Computed values

We ran PBEsol on r2SCAN geometries on the model's 26 Al atoms bonded to four O in the amorphous Al2O3 in a stack of W(110)/amorphous Al<sub>2</sub>O<sub>3</sub>/W(110) stack (remark: atoms' shifts narrowly missed their lab check; one small model of the interface; the stack has a lower, rebuilt form; the shift's zero is unsure by a few tenths of an eV; the frozen core made Al's shifts 12% off in test molecules) and found that its average initial-state Al 2p binding energy minus the mean value in the amorphous Al<sub>2</sub>O<sub>3</sub> layer 3–5.5 Å from the metal is -0.07 eV, its minimum initial-state Al 2p core-level shift relative to the mean line in amorphous Al<sub>2</sub>O<sub>3</sub> 3 to 5.5 Å from the metal is -0.77 eV and its maximum initial-state Al 2p core-level shift relative to the mean line in amorphous Al<sub>2</sub>O<sub>3</sub> 3 to 5.5 Å from the metal is 0.91 eV.
We ran PBEsol on HSE06 geometries on the model's 22 Al atoms bonded to four O in the amorphous Al2O3 in a stack of a-Al<sub>2</sub>O<sub>3</sub>/bixbyite In<sub>2</sub>O<sub>3</sub>(001) (remark: atoms' shifts narrowly missed their lab check; one small model of the interface; the frozen core made Al's shifts 12% off in test molecules) and found that its site-averaged Al 2p XPS binding energy shift from the mean peak position inside the amorphous Al<sub>2</sub>O<sub>3</sub> (initial-state approximation) is -0.14 eV, its minimum Al 2p binding energy shift without final-state screening, measured from the average line inside the amorphous Al<sub>2</sub>O<sub>3</sub> is -1.00 eV and its highest initial-state contribution to the aluminum 2p binding-energy shift relative to the mean line inside the a-Al<sub>2</sub>O<sub>3</sub> is 0.39 eV.
When the model's 3 Al atoms bonded to four O and one N in the amorphous Al2O3 in a stack of non-crystalline Al<sub>2</sub>O<sub>3</sub> layer over a non-crystalline Si<sub>3</sub>N<sub>4</sub> underlayer is calculated with PBEsol on HSE06 geometries (remark: atoms' shifts narrowly missed their lab check; one small model of the interface; the frozen core made Al's shifts 12% off in test molecules), the site-averaged Al 2p XPS binding energy shift from the mean peak position inside the amorphous Al<sub>2</sub>O<sub>3</sub> (initial-state approximation) is -0.09 eV, the minimum Al 2p binding energy shift without final-state screening, measured from the average line inside the amorphous Al<sub>2</sub>O<sub>3</sub> is -0.47 eV and the highest initial-state contribution to the aluminum 2p binding-energy shift relative to the mean line inside the a-Al<sub>2</sub>O<sub>3</sub> is 0.57 eV.
We ran PBEsol on HSE06 geometries on the model's 10 Al atoms bonded to six O in the amorphous Al2O3 in a stack of amorphous Al<sub>2</sub>O<sub>3</sub> film on a β-Ga<sub>2</sub>O<sub>3</sub>(-201) substrate (remark: atoms' shifts narrowly missed their lab check; one small model of the interface; the glass has partly ordered; the frozen core made Al's shifts 12% off in test molecules) and found that its site-averaged Al 2p XPS binding energy shift from the mean peak position inside the amorphous Al<sub>2</sub>O<sub>3</sub> (initial-state approximation) is 0.26 eV, its minimum Al 2p binding energy shift without final-state screening, measured from the average line inside the amorphous Al<sub>2</sub>O<sub>3</sub> is -0.33 eV and its highest initial-state contribution to the aluminum 2p binding-energy shift relative to the mean line inside the a-Al<sub>2</sub>O<sub>3</sub> is 0.72 eV.
We ran PBEsol on HSE06 geometries on the model's 5 Al atoms bonded to four O and one N in the amorphous Al2O3 in a stack of Al2O3 on GaN(0001) (remark: atoms' shifts narrowly missed their lab check; one small model of the interface; the glass has partly ordered; the frozen core made Al's shifts 12% off in test molecules) and found that its site-averaged Al 2p XPS binding energy shift from the mean peak position inside the amorphous Al<sub>2</sub>O<sub>3</sub> (initial-state approximation) is 0.36 eV, its minimum Al 2p binding energy shift without final-state screening, measured from the average line inside the amorphous Al<sub>2</sub>O<sub>3</sub> is 0.10 eV and its highest initial-state contribution to the aluminum 2p binding-energy shift relative to the mean line inside the a-Al<sub>2</sub>O<sub>3</sub> is 0.70 eV.
We ran PBEsol on HSE06 geometries on the model's 4 Al atoms bonded to six O in the amorphous Al2O3 in a stack of Al<sub>2</sub>O<sub>3</sub> on (001) silicon (remark: atoms' shifts narrowly missed their lab check; one small model of the interface; the frozen core made Al's shifts 12% off in test molecules) and found that its site-averaged Al 2p XPS binding energy shift from the mean peak position inside the amorphous Al<sub>2</sub>O<sub>3</sub> (initial-state approximation) is -0.06 eV, its minimum Al 2p binding energy shift without final-state screening, measured from the average line inside the amorphous Al<sub>2</sub>O<sub>3</sub> is -0.42 eV and its highest initial-state contribution to the aluminum 2p binding-energy shift relative to the mean line inside the a-Al<sub>2</sub>O<sub>3</sub> is 0.31 eV.
We ran PBEsol on r2SCAN geometries on the model's 8 Al atoms bonded to six O in the amorphous Al2O3 in a stack of sandwich of non-crystalline Al<sub>2</sub>O<sub>3</sub> between TaN(001) slabs (oxygen content raised by 4.8 atoms per nm²) (remark: atoms' shifts narrowly missed their lab check; one small model of the interface; the stack has a lower, rebuilt form; the shift's zero is unsure by a few tenths of an eV; the frozen core made Al's shifts 12% off in test molecules) and found that its average initial-state Al 2p binding energy minus the mean value in the amorphous Al<sub>2</sub>O<sub>3</sub> layer 3–5.5 Å from the metal is 0.07 eV, its minimum initial-state Al 2p core-level shift relative to the mean line in amorphous Al<sub>2</sub>O<sub>3</sub> 3 to 5.5 Å from the metal is -0.57 eV and its maximum initial-state Al 2p core-level shift relative to the mean line in amorphous Al<sub>2</sub>O<sub>3</sub> 3 to 5.5 Å from the metal is 0.64 eV.